Simulation summary

* C1 N2 Nb2 Ta1(110) surface in I4mm, slab thickness = 6.6 Å: DFT (PBEsol) surface energy per unit area 1.65 J/m^2
* Co2FeAl in Fm-3m, (110) surface, 6.0 Å film: EAM (force field) surface energy per unit area 1.68 J/m^2
* Cu3 Ni2(001) surface in C2/m, slab thickness = 5.3 Å: PW91 (remark: doubtful: it includes the strain energy of another functional's geometry) surface energy per unit area 2.50 J/m^2
* Ge3 Ir1 La1(100) surface in I4mm, slab thickness = 4.5 Å: PET-OMat-S (machine-learned potential) surface energy per unit area 0.93 J/m^2
* Sn2STe in Cm, (010) surface, 4.3 Å film: r2SCAN meta-GGA (remark: doubtful: it includes the strain energy of another functional's geometry) surface energy per unit area 0.10 J/m^2
* BeCoNiGe in F-43m, (110) surface, 5.8 Å film: DFT (PBE) (remark: doubtful: it includes the strain energy of another functional's geometry) surface energy per unit area 1.32 J/m^2
* orthorhombic PtSi in Pnma, (010) surface, 7.2 Å film: r2SCAN meta-GGA (remark: doubtful: it includes the strain energy of another functional's geometry) surface energy per unit area 1.58 J/m^2
* As1 Cd1 Ge1 P1(11-20) surface in R3m, slab thickness = 6.1 Å: r2SCAN meta-GGA surface energy per unit area 0.39 J/m^2